When Ag2AsOF5 (Imm2) (-1% biaxial strain in the (001) plane) is calculated with PBEsol, the calculated smallest direct gap is 1.192 eV.
When Cs2PtTeO6 (P-3m1) is calculated with r2SCAN, the formation energy is -1.3 eV per atom.
When AgSnSb (F-43m) is calculated with HSE06, the formation energy is 0.1 eV per atom.
We ran r2SCAN on CrAl2 (P6/mmm) and found that its volume is 14 Å³ per atom.